First-principles data

With PET-OMat-S (machine-learned potential), we obtain for Sn₂IrCd in Cmcm a shear modulus (Hill average) of 35.87 GPa, a Young's modulus (Hill average) of 94.93 GPa, a Poisson's ratio (Hill average) of 0.323, a longitudinal speed of sound in a polycrystal of 3.628 km/s, a transverse speed of sound in a polycrystal of 1.854 km/s and an elastic Debye temperature of 222.2 K.
Calculations on Sn₈Au₂Ag₃Co in Pm with PET-OMat-S (machine-learned potential) yield a shear modulus (Hill average) of 14.52 GPa, a Young's modulus (Hill average) of 40.42 GPa, a Poisson's ratio (Hill average) of 0.392, a longitudinal speed of sound in a polycrystal of 3.069 km/s, a transverse speed of sound in a polycrystal of 1.294 km/s and an elastic Debye temperature of 151.9 K.